Simulation summary

| Formula | Space group | System | Method | Result |
|---|---|---|---|---|
| HfZr₂CrF₁₂ | R-3m | +3.6% biaxial strain in the (0001) plane, other dimensions held | PBEsol | average nearest-neighbour interatomic distance 2.031 angstrom; shortest Cr–neighbor distance in the first coordination shell 2.288 angstrom; longest Cr bond length in the first coordination shell 2.288 angstrom |
| ordered AlP₀.₆₂₅As₀.₃₇₅ | Pm | on the lattice of Ga8P5As3 | PBE | average nearest-neighbour interatomic distance 2.402 angstrom; average distance from the Al site to its 4 nearest neighbors 2.422 angstrom |